{"formula": "Ag₂Br₈IK", "sg": "P1̄, no. 2", "xc": "r²SCAN+rVV10", "principal EFG component Vzz at the I site [×10²¹ V/m²]": -161, "electric field gradient asymmetry η at the iodine nucleus": 0.07, "absolute value of the nuclear quadrupole coupling constant of iodine [MHz]": 2672, "highest I NQR frequency [MHz]": 801}
{"formula": "Au₄GeSr₅", "sg": "P4/mmm, no. 123", "xc": "r2SCAN", "wavelength of the reflectance dip [nm]": 460, "reflectance at the dip [%]": 22}